gallium nitride, substitutional Zn impurity at the Ga site next to an interstitial Be atom (Zn(Ga)–Be(i)), charge +1, Cs symmetry, local vibrational mode: the highest of 7; r²SCAN; mode kinetic energy fraction on the defect Be: 0.68; mode kinetic energy fraction on N at 1.65 Å from the defect Be atom (higher value of 2 such neighbors): 0.13; fractional contribution to the mode's kinetic energy from the smaller contributor of 2 nitrogen atoms 1.65 Å from the defect's beryllium: 0.12; tilt of the defect Be atom's oscillation direction away from the c-axis: 90 degrees